Calculated properties

## C4GeSi3 (P3m1, #156)
DFT (LDA) results
calculated energy gap: 2.1 eV

## CoFePd2 (Cm, #8)
DFT-PBE results
magnetic moment: 1.4 μB/atom

## MoTeSe, sheet
DFT-r2SCAN results
calculated energy gap: 1.3 eV

## BGaN3Sb (P3m1, #156)
revPBE results
remark: doubtful: it includes the strain energy of another functional's geometry
heat of formation: 0.4 eV per atom

## B2MnO6Zr (R-3, #148), at the lattice parameters of MgB2ZrO6
DFT-PBE results
calculated energy gap: 1.8 eV

## rock salt zirconium nitride, +3% [111] uniaxial strain, lateral dimensions fixed
DFT-PBE results
remark: without LO-TO splitting
highest optical phonon frequency at Γ: 448 cm-1

## CaMgPt6O8 (Pm-3)
PW91 results
calculated energy gap: 0.0 eV

## Fe4LaSc (F-43m, #216), +3% [001] uniaxial strain, lateral dimensions fixed
PET-OMat-S (machine-learned potential) results
strain energy per atom: 5.383 meV atom⁻¹
stress along the uniaxial loading direction (positive for tension): 3.593 GPa

## Hf2TiIrSi4 (Pm), -2.25% uniaxial strain along [010]
PET-OMAD-S (machine-learned potential) results
strain energy per atom: 0.693 meV atom⁻¹
stress along the uniaxial loading direction (positive for tension): -1.497 GPa

## Ge3SiTi2 (P3m1, #156)
DFT-PBEsol results
mass density: 4.976 g/cm³
average nearest-neighbor distance ⟨d_NN⟩: 2.273 angstrom
unit-cell edge length a: 3.376 angstrom
unit-cell edge length c: 11.55 angstrom
average of the 4 shortest interatomic distances from the Ti site: 2.438 angstrom

## Ba2CuO2Te (P4/mmm, #123)
rev-vdW-DF2 results
density of states N(E) averaged over approximately E_F ± 0.2 eV: 0.380 states/eV per atom

## Mo4Ag (Fmmm)
optB88-vdW results
remark: doubtful: it includes the strain energy of another functional's geometry
heat of formation: 0.2 eV per atom

## MgMnSe2 (P-4m2, #115), under an applied pressure of 1.5 GPa
DFT-PBE results
cell volume per atom: 25 A^3/atom

## AlLi2Rh (F-43m, #216), uniaxially strained by +2.4% along [110]
DFT-r2SCAN results
density of states N(E) averaged over approximately E_F ± 0.2 eV: 0.317 states/eV per atom
⟨v_F⟩: 8.106 10⁵ m/s
strain energy per atom: 2.920 meV atom⁻¹
stress along the uniaxial loading direction (positive for tension): 2.997 GPa

## In4P3Sb (P-43m, #215)
DFT (LDA) results
cell volume per atom: 27 A^3/atom

## CdZn9 (Amm2, #38), under an applied pressure of 10 GPa
DFT-r2SCAN results
cell volume per atom: 14 A^3/atom